Simulation summary

Bi2 In1 Sr1 (P4/mmm), neutral Sr_In defect, 32-atom host supercell, chemical potentials taken from the elemental phases by r²SCAN+SOC (remark: doubtful: it includes the strain energy of another functional's geometry) => E_f -1.08 eV
1T-VS2 (P-3m1), W_V defect, 1 in every 9 substituted by rVV10 => substitution energy E_sub 0.91 eV